First-principles data

Within HSE06 + transition-state theory with a kT/h prefactor, an O vacancy near the Si(001)/SiO2 boundary (model no. 2) (1.4 Å into the amorphous SiO2 from interface 1, total charge 0, reaction: Si-Si + H2O → Si-OH + H-Si) (remark: one path at one site in one model; not checked against measurements) is found to have a log10(k_reverse [s⁻¹]) at 125 °C, incl. ZPE of -15.6 and a log10(k_reverse [s⁻¹]) at 400 °C, incl. ZPE of -3.7.
the F-loss channel forming CF3CHF⁻ in DEA to gaseous C2HF5 (parent molecule: pentafluoroethane) was studied in ωB97M-V//ωB97X-D3(BJ) (remark: not checked against measurements), where its thermodynamic threshold energy at 0 K equals 3.53 eV.
Within DFT (LDA), anatase TiO2 with 1 Ba for Ti and 2 F for O in 16 formula units (lowest arrangement found, stress-free, space group P-4m2) (remark: not checked against measurements) is found to have a calculated band gap Eg of 2.07 eV.
Within optB88-vdW//r2SCAN+rVV10, H2 adsorbed on a full inhibitor layer of bis(dimethylamino)dimethylsilane (bound by SiMe2(NMe2)2 + H* → SiC4H12N* + C2H7N; 2.3 per nm²) on monoclinic ZrO2(-111), hydroxylated (4.5 bridging OH per nm²) (1.33 nm² cell) (remark: r2SCAN+rVV10 missed its lab check on layers' densities and losses) is found to have a molecular ΔE_ads (negative for binding) of -0.12 eV.
The reaction O-H* + SiH4 → O-SiH3* + H2 on amorphous Si2N2O with 1.7 NH2, 3.4 OH and 3.4 NH per nm² (1.18 nm² cell) was studied in ωB97M-V//r2SCAN+rVV10 with a CCSD(T) cluster correction (remark: not checked against measurements; its edge-sharing tetrahedra may be unusually reactive; one patch of a glass that a learned potential made; the gaseous product is hardly bound there; the slab has a lower form), where its ΔEr for forming the adsorbed products from the non-interacting reactants equals -0.99 eV.
the reaction CHCHCHCHC* → CHCCHCHC* + H* on Al-terminated γ-TiAl(110) was studied in r2SCAN+rVV10//rev-vdW-DF2 (remark: not checked against measurements; the slab's lower magnetic state isn't used), where its ΔrE for separately adsorbed species equals -0.23 eV.
Within DFT-HSE06, Ti_i in wurtzite gallium nitride (charge +3, spin 1/2, about Cs symmetry, nucleus: Ga with 4 N at 1.93 to 2.10 Å, 6.31 Å from the atom with the most spin) (remark: rough, as it's sensitive to the k-mesh; the isotropic part lacks core polarization) is found to have a smallest-magnitude principal value of the ⁶⁹Ga hyperfine tensor of 4.18 MHz, a middle principal value of A(⁶⁹Ga) by magnitude of 4.18 MHz and a largest-magnitude principal value of the ⁶⁹Ga hyperfine tensor of 5.55 MHz.
O-site N near the a-HfO2/a-InGaZn4O7 interface (6.7 Å into the amorphous InGaZn4O7 from interface 1) was studied in HISS (remark: one site in one model; a metastable level in HSE06; includes a wider rearrangement of the stack; the same calculation in HSE06 missed its lab check), where its (+1/0) charge transition level above the a-InGaZn4O7 VBM equals 2.16 eV.
Within r2SCAN+rVV10//rev-vdW-DF2, atomic O adsorbed on Si-terminated CoSi2(111) precovered with 16.1 Si per nm² (1.12 nm² cell) (remark: the same calculation in rev-vdW-DF2 missed its lab check on clean surfaces) is found to have a formation energy relative to H2O(g) and H2(g) of -0.35 eV and a ΔE_ads relative to the clean surface (positive = weaker adsorption) of -0.22 eV.
A C atom (in C2H6N; bonded to 3 H and N; one of 2 alike) of the adsorbed product of the step SiMe3(NMe2) → SiMe3* + NMe2* on clean InP(110) surface (coverage 0.68 per nm²) was studied in r2SCAN+rVV10 (remark: the product may have lower forms), where its length of the shortest carbon–hydrogen bond equals 1.09 Å, its C-H bond length (max) equals 1.10 Å, its length of the C–N bond equals 1.45 Å and its z coordinate relative to the highest non-hydrogen atom of the slab without adsorbate equals 2.6 Å.
gas-phase MoOBr4 fragmenting into MoOBr3 and atomic bromine was studied in CCSD(T)//ωB97X-D3(BJ) (remark: not checked against measurements; some of this molecule's thresholds have a large triples correction), where its BDE at 0 K equals 1.32 eV.
Within ωB97X-D3(BJ), gaseous SbCl2Br⁻ (doublet, anion of: bromodichloroantimony) is found to have an energy of zero-point vibrations of 0.061 eV.
A Ga atom (bonded to 5 O; 3.36 Å from the defect) at interstitial H (charge +1; as a hydroxyl; nearest metals Ga at 2.4 Å, Zn at 2.5 Å, Zn at 2.5 Å, Ga at 2.7 Å and Ga at 2.8 Å) in amorphous Ga-Zn oxide (Ga:Zn = 2:1) was studied in HSE06 on r2SCAN geometries (remark: such values missed their lab check; a learned potential made the glass), where its ⁷¹Ga quadrupolar coupling constant C_Q equals -7.4 MHz.
Within DFT-r2SCAN, a Ga atom (bonded to 4 O; 3.38 Å from the defect) at interstitial H (charge -1; as a hydroxyl; nearest metals Zn at 2.5 Å, Ga at 2.8 Å, In at 2.9 Å, Zn at 3.0 Å and Ga at 3.1 Å) in a-InGaZnO4 (cooling rate 270 K/ps) (remark: such values missed their lab check; a learned potential made the glass; metals trap two of the electrons, and in HSE06 such forms are almost never as stable as charge +1; includes a lasting rearrangement of the glass; the sign means little, as η is near 1) is found to have a ⁷¹Ga quadrupolar coupling constant C_Q of -15.5 MHz and an electric field gradient asymmetry parameter of 0.94.
the reaction Rh(EtCp)(chd)* + H* → Rh(chd)* + EtCpH* on Rh(111) (EtCpH: 1-ethylcyclopentadiene, chd: 1,3-cyclohexadiene) was studied in harmonic transition-state theory on RPBE//rev-vdW-DF2 (remark: the path may rise further; only an estimate, as no saddle converged), where its log10 of the forward rate constant in s⁻¹ at 200 °C, per site at unit coverages equals 2.9, its log10 of the forward rate constant in s⁻¹ at 300 °C, per site at unit coverages equals 4.6, its log10 of the forward rate constant in s⁻¹ at 400 °C, per site at unit coverages equals 5.8 and its base-10 logarithm of the per-site reverse rate constant in s⁻¹ at 300 °C and unit coverages equals -3.9.
Within PBEsol on r2SCAN geometries, Si_Sc in scandium trialuminide (Al3Sc) (space group Pm-3m) (rich limits set by the pure elements or spontaneous vacancies, ignoring other compounds) (remark: not checked against measurements) is found to have a dissolution energy of Si from bulk Si (Al-rich) of 1.26 eV and a dissolution energy of Si from bulk Si (Sc-rich) of 3.15 eV.